Computed values

Task: estimate the r²SCAN+rVV10 result for In2GeTe4 (space group I-4).
Answer: energy of formation -0.22 eV/atom